compound	space group	theory	mean distance from Ce to its 9 nearest neighbours [Å]
La2CeIn2	Immm	GGA-PBEsol	3.502